Simulation summary

When hexagonal TiNbS₄ in P-6m2 is calculated with GFN1-xTB (tight binding) (remark: without LO-TO splitting), the top optical phonon is 345 cm⁻¹.

We ran PBEsol on trigonal Mn₂NiO₃ in P-3m1 (uniaxial [0001] strain of -1.6%) and found that its density of states within about 0.2 eV of the Fermi level is 1.078 states/eV per atom, its spin polarisation near the Fermi level is -32.21 %, its largest spin moment on one atom is 4.027 μB, its energy relative to the unstrained cell is 6.188 meV/atom and its uniaxial stress, positive in tension is -2.256 GPa.

When tetragonal lithium zinc thiophosphate (LiZnPS₄) in I-4 (under biaxial strain of -3% in the (001) plane) is calculated with PBEsol, the computed smallest direct gap is 2.861 eV.

We ran PBEsol on cubic GeHfO₄ in F-43m and found that its mean electronic relative permittivity is 2.298, its long-wavelength refractive index (mean over directions) is 1.516 and its birefringence (extraordinary less ordinary index) is 0.000.

When rhombohedral InGaPSb in R3m (uniaxial [0001] strain of +2.25%) is calculated with LDA, the density of states within about 0.2 eV of the Fermi level is 0.180 states/eV per atom and the mean Fermi velocity is 4.063 10⁵ m/s.

We ran MACE-MPA-0 (machine-learned potential) on trigonal HfZrTaO₆ in P-3m1 (ordered P-3m1 structure with 0% unlike-atom pairs) and found that its energy relative to the P3m1 order is 0.636 meV/atom.

We ran PBE on aluminum antimonide (AlSb) (uniaxial [111] strain of -1%) and found that its energy relative to the unstrained cell is 0.855 meV/atom and its uniaxial stress, positive in tension is -0.883 GPa.

We ran optB88-vdW on NbPt3S6Se2 in P2/m (-3% biaxial strain in the (100) plane, other dimensions held) and found that its mean in-plane stress, positive in tension is -5.604 GPa.